First-principles data

C28H24N2O4S4 (P-1) by AK13 -> electron effective mass 3.33 electron masses
Nb2O5 (C2/m), +3.38% shear strain between [100] and [010] by r²SCAN -> electron effective mass 0.75 electron masses; vs experimental value: unstrained Nb2O5 (phase not stated): electron mass 3 m_e (density-of-states)
YSc2AlN4 (C2/m), -1% biaxial strain in the (010) plane by SCAN -> electron effective mass 0.31 electron masses
Ga$_{4}$B$_{3}$N$_{6}$P (R3m, No. 160) by N12 -> electron effective mass 0.32 electron masses
CsTlSe (P4/nmm) by r²SCAN -> electron effective mass 0.49 electron masses
C$_{14}$H$_{8}$O$_{2}$ (P2$_{1}$/c, No. 14), at a pressure of 0.5 GPa by MS1 -> electron effective mass 3.00 electron masses
barium lithium orthosilicate (I$\bar{4}$2m, No. 121), (100) in-plane biaxial strain of +2% by PBEsol+D3(BJ) -> electron effective mass 0.52 electron masses
K$_{2}$PdHg$_{2}$Cl$_{8}$ (C2/m, No. 12) by rVV10 (remark: doubtful) -> electron effective mass 1.28 electron masses
Ga$_{3}$BP$_{4}$ (I$\bar{4}$2m, No. 121), at a pressure of 6 GPa by MVS -> electron effective mass 0.36 electron masses
K2CuCl3 (I4/mmm) by TASK -> electron effective mass 0.61 electron masses
fluorobenzoic acid (P2$_{1}$, No. 4) by rVV10 -> electron effective mass 3.09 electron masses
rhombohedral BiFeO3 (R3c), +1% biaxial strain in the (11-20) plane by HSE -> electron effective mass 2.24 electron masses
sulfur(IV) oxide (Aea2, No. 41), at a pressure of 0.5 GPa by LDA -> electron effective mass 1.57 electron masses
C$_{14}$H$_{18}$Ag$_{2}$Cl$_{4}$N$_{2}$ (C2/m, No. 12), (001) in-plane biaxial strain of -3% by r²SCAN+D3(BJ) (remark: doubtful) -> electron effective mass 1.60 electron masses
scandium oxide bromide (C2/m, No. 12), same cell size and shape as ScOI by r²SCAN+D3(BJ) -> electron effective mass 1.80 electron masses
hafnium dioxide (Pbcn, No. 60), +1.5% axial strain in the [001] direction by GLLB-SC -> electron effective mass 1.07 electron masses
half-Heusler TiPtGe (F$\bar{4}$3m, No. 216), (110) in-plane biaxial strain of +2.4% by WC (remark: doubtful) -> electron effective mass 0.52 electron masses
Pb$_{2}$SnTiO$_{6}$ (Fm$\bar{3}$m, No. 225), (001) in-plane biaxial strain of +1.5% by r²SCAN -> electron effective mass 0.29 electron masses
Mg2Pb3Se3S2 (Imm2), +1.5% uniaxial strain along [100], other dimensions held by r²SCAN -> electron effective mass 0.29 electron masses
Ga5AlP2Sb4 (C2), -1.6% biaxial strain in the (001) plane by GGA-PBEsol -> electron effective mass 0.07 electron masses
Li$_{9}$BiSb$_{2}$ (Immm, No. 71), (001) in-plane biaxial strain of +0.75% by r²SCAN (remark: doubtful) -> electron effective mass 0.35 electron masses
CdAl$_{4}$Sb$_{4}$Se (R3m, No. 160), +1.2% axial strain in the [11$\bar{2}$0] direction by TASK -> electron effective mass 0.21 electron masses
SnMgO$_{2}$ (P2$_{1}$/m, No. 11) by GGA-PBEsol -> electron effective mass 0.64 electron masses
strontium dioxide (C2/c, No. 15), [010], [001] shear strain component = +2.25% by GLLB-SC (remark: doubtful: the differences between the cells may be largely numerical noise or rounding) -> electron effective mass 1.36 electron masses